* δ-titanium nitride(110) surface, 7.5 Å thick film: GGA-PBE surface energy 2.68 J/m2
* In4GaPAs4 (space group R3m), (11-20) surface, 4.2 Å film: SevenNet-l3i5 (machine-learned potential) surface energy 0.39 J/m2
* HfSiC₂(112̄0) surface (space group R3m, No. 160), 8.2 Å thick film: GGA-PBE (remark: doubtful: it includes the strain energy of another functional's geometry) surface energy 1.38 J/m2
* barium carbonate(001) surface (space group Pnma, No. 62), 13.3 Å thick film: PET-OMat-S+D3(BJ) (machine-learned potential) surface energy 0.64 J/m2
* LaB6 (space group Pm-3m), (110) surface, 5.8 Å film: PET-OMat-S (machine-learned potential) surface energy 2.44 J/m2
* PdAuSn₈(010) surface (space group C222, No. 21), 11.5 Å thick film: PET-OMat-S (machine-learned potential) surface energy 0.30 J/m2
* Ta₂NbN₃(101̄0) surface (space group P6̄2m, No. 189), 13.5 Å thick film: GGA-PBEsol surface energy 3.54 J/m2
* ReCoB (space group Pnma), (100) surface, 5.6 Å film: r²SCAN (remark: doubtful: it includes the strain energy of another functional's geometry) surface energy 3.56 J/m2
* ruthenium(001) surface (space group Fm3̄m, No. 225), 20.7 Å thick film: PET-OMAD-S (machine-learned potential) surface energy 3.26 J/m2
* alpha′-CoFe(110) surface, 7.9 Å thick film: GGA-PBEsol surface energy 2.66 J/m2
* TiZr (space group Pmmn), (100) surface, 6.1 Å film: GGA-PBEsol surface energy 1.84 J/m2
* WRuN(100) surface (space group P4/nmm, No. 129), 7.1 Å thick film: r²SCAN (remark: doubtful: it includes the strain energy of another functional's geometry) surface energy 2.80 J/m2
* trigonal barium disilicide(112̄0) surface (space group P3̄m1, No. 164), 10.1 Å thick film: PET-OMat-S (machine-learned potential) surface energy 0.44 J/m2
* NbP (space group I41md), (110) surface, 7.0 Å film: r²SCAN+rVV10 (remark: doubtful: it includes the strain energy of another functional's geometry) surface energy 2.50 J/m2
* B₂NP(112̄0) surface (space group R3m, No. 160), 10.1 Å thick film: PET-OMat-S (machine-learned potential) surface energy 0.35 J/m2
* cubic silver oxide(111) surface (space group Pn3̄m, No. 224), 8.1 Å thick film: PET-MAD-S 1.6+D3(BJ) (machine-learned potential) surface energy 0.83 J/m2
* cubic gallium nitride(110) surface, 11.1 Å thick film: MS2 (remark: doubtful: it includes the strain energy of another functional's geometry) surface energy 2.08 J/m2
* α-lithium gallate(112̄0) surface, 7.3 Å thick film: WC (remark: doubtful: it includes the strain energy of another functional's geometry) surface energy 1.84 J/m2
* lead sesquioxide(010) surface (space group P2₁/c, No. 14), 8.6 Å thick film: LDA (remark: doubtful: it includes the strain energy of another functional's geometry) surface energy 0.96 J/m2
* Ni2GeSi (space group P21), (100) surface, 9.2 Å film: r²SCAN (remark: doubtful: it includes the strain energy of another functional's geometry) surface energy 0.59 J/m2
* FeTi₂S₄(001) surface (space group C2/m, No. 12), 10.0 Å thick film: r²SCAN (remark: doubtful: it includes the strain energy of another functional's geometry) surface energy 1.77 J/m2
* Zn₂SSe(112̄0) surface (space group P3m1, No. 156), 3.9 Å thick film: PET-OMat-S (machine-learned potential) surface energy 0.24 J/m2
* wurtzite gallium arsenide(101̄0) surface, 6.9 Å thick film: RPBE+D3 (remark: doubtful: it includes the strain energy of another functional's geometry) surface energy 0.69 J/m2 [experiment: GaAs (zinc-blende, F-43m): surface energy = 0.86 J/m² ((110) face)]
* MgPb4SnS6 (space group P2/m), (110) surface, 10.8 Å film: SevenNet-l3i5 (machine-learned potential) surface energy 0.30 J/m2
* Mg₂HgZn₂Te₅(112̄0) surface (space group R3m, No. 160), 9.0 Å thick film: revPBE+D3(BJ) (remark: doubtful: it includes the strain energy of another functional's geometry) surface energy 0.45 J/m2
* molybdenum monocarbide(110) surface (space group F4̄3m, No. 216), 14.8 Å thick film: PET-MAD-S 1.6 (machine-learned potential) surface energy 1.56 J/m2
* AlCu (space group R-3m), (11-20) surface, 6.9 Å film: PET-OMAD-S (machine-learned potential) surface energy 1.39 J/m2
* α-cristobalite silica(100) surface, 10.2 Å thick film: BLYP (remark: doubtful: it includes the strain energy of another functional's geometry) surface energy 1.85 J/m2 [experiment: SiO2 (phase not stated): mean surface energy = 0.287 J/m²]
* LiIn₂(0001) surface (space group P3̄m1, No. 164), 21.7 Å thick film: PET-OMat-S (machine-learned potential) surface energy 0.63 J/m2
* Mn₃S₂Se(010) surface (space group Immm, No. 71), 7.3 Å thick film: PET-OMat-S (machine-learned potential) surface energy 0.29 J/m2
* Mn3Ge (space group Pm-3m), (111) surface, 10.4 Å film: revPBE (remark: doubtful: it includes the strain energy of another functional's geometry) surface energy 1.61 J/m2
* Al₅PAs₄(100) surface (space group Imm2, No. 44), 6.0 Å thick film: GGA-PBE surface energy 0.79 J/m2